Calculated properties

formula; symmetry; case; method; remark; result
Au5V; No. 10; under biaxial strain of +1.5% in the (001) plane, other dimensions fixed; vdW-DF2; -; "density of states N(E) averaged over approximately EF ± 0.4 eV 0.663 states/eV per atom; highest spin moment of any atom 2.357 μB"
Al4Ir6FeMn; No. 12; -; DFT (LDA); -; "density of states N(E) averaged over approximately EF ± 0.4 eV 0.527 states/eV per atom; spin polarization around the Fermi energy -24.98 %; highest spin moment of any atom 3.552 μB"
PtAl3La4Ge4; No. 5; -; optB86b-vdW; -; density of states N(E) averaged over approximately EF ± 0.4 eV 0.476 states/eV per atom
In; Im-3m; -; HSE12s; -; density of states N(E) averaged over approximately EF ± 0.4 eV 0.427 states/eV per atom
MnY2Zn3; No. 123; -; HISS; -; "density of states N(E) averaged over approximately EF ± 0.4 eV 0.409 states/eV per atom; spin polarization around the Fermi energy -19.83 %; highest spin moment of any atom 4.575 μB"
FeRh2In; R-3m; -; DFT-PBEsol; not the ground state; "density of states N(E) averaged over approximately EF ± 0.4 eV 0.928 states/eV per atom; highest spin moment of any atom 3.309 μB"
Hf3NbPd8; Immm; -; DFT-PBEsol; -; density of states N(E) averaged over approximately EF ± 0.4 eV 0.528 states/eV per atom
CaLa2Zn; P4/mmm; -; HISS; -; density of states N(E) averaged over approximately EF ± 0.4 eV 0.725 states/eV per atom
ordered W2Si0.25Ge0.75; No. 89; -; AM05; -; density of states N(E) averaged over approximately EF ± 0.4 eV 0.642 states/eV per atom
Al3N2P; P3m1; +1.5% shear strain between [0001] and [11-20]; optB88-vdW; -; density of states N(E) averaged over approximately EF ± 0.4 eV 0.047 states/eV per atom
Zr5NbC2N4; Amm2; -; DFT-HSE06; -; density of states N(E) averaged over approximately EF ± 0.4 eV 0.423 states/eV per atom
TiSn2Se6; No. 12; -; DFT (LDA); -; density of states N(E) averaged over approximately EF ± 0.4 eV 0.346 states/eV per atom